Computed values

Formula	System	Functional	Remark	BE(Ga 2p3/2) relative to E_vac of the surface prior to adsorption (single-line experimental calibration) [eV]
a-InGaZnO₄ with OH coverage of 6.9 nm⁻²	Ga atom (in CH4GaO; bonded to C and O, and to 2 O of the surface) of the adsorbed product of the step O-GaMe2* + H2O → O-GaMe(OH)* + CH4 (earlier: GaMe3 binds at O-H and loses Me as CH4), coverage 0.86 per nm²	HSE06 ΔSCF on r2SCAN+rVV10 geometries	its lab check passed, but had no case like this; one small patch, and a learned potential made the glass; the surface is metastable, as it has a lower form; its calibration, in a metal, may not carry over; the product may have lower forms	1122.55